Computed values

Formula; System; Theory; Remark; Result
CFO* → CF* + O* on Ir(100); -; harmonic transition-state theory on r2SCAN+rVV10//rev-vdW-DF2; the same calculation in rev-vdW-DF2 missed its lab check on barriers; "log10 kf(200 °C) in s⁻¹ 4.5; log10 kf(300 °C) in s⁻¹ 5.9; log10 kf(400 °C) in s⁻¹ 6.8; log10 of the reverse rate coefficient in s⁻¹ per surface site at 300 °C, for unit coverages of the reacting species 5.0"
the reaction Rh(cod)(Cp)* → Rh(cyclo[CH2CH2CHCHCH2CHCHCH])(Cp)* + H* on Rh(211) precovered with 7.9 O per nm²; 1.78 nm² cell, cod: 1,5-cyclooctadiene; harmonic transition-state theory on r2SCAN+rVV10//rev-vdW-DF2; "the same calculation in rev-vdW-DF2 missed its lab check on clean surfaces' barriers; the surface itself rearranges; the layer rearranges into a higher form than its reference, and a lower one may exist; an adsorbate's ring lies on the surface, and has nearly left its metal; the barrier may be too high, as the path starts above the reactants' lowest state; the slab's lower magnetic state isn't used; may be too fast, as any rise to the separated fragments isn't counted"; "log10 kf(200 °C) in s⁻¹ 2.2; log10 kf(300 °C) in s⁻¹ 4.0; log10 kf(400 °C) in s⁻¹ 5.3"
the reaction HCOOH* → CHOH* + O* on Ru(0001) precovered with 0.6 cymene per nm²; 1.59 nm² cell, cymene: p-cymene; harmonic transition-state theory on rev-vdW-DF2; this method missed its lab check on clean surfaces' barriers; "log10 kf(200 °C) in s⁻¹ 7.0; log10 kf(300 °C) in s⁻¹ 7.9; log10 kf(400 °C) in s⁻¹ 8.5"
dissociation of adsorbed HCHO into adsorbed HCO and H on CO-precovered Mo(110) (12.5 CO per nm²); surface cell area 1.12 nm²; harmonic transition-state theory on RPBE//rev-vdW-DF2; "the barrier may be too high, as the path starts above the reactants' lowest state; the reactant is unbound in this method, so this means little"; "log10 kf(200 °C) in s⁻¹ 8.7; log10 kf(300 °C) in s⁻¹ 9.6; log10 kf(400 °C) in s⁻¹ 10.1"